CdSb [Pbca, #61]
functional: DFT (PBEsol)
lattice constant a: 6.439 Å
lattice constant b: 8.256 Å
lattice constant c: 8.544 Å
experiment: a = 6.47 Å (300 K, on the paper's own axes)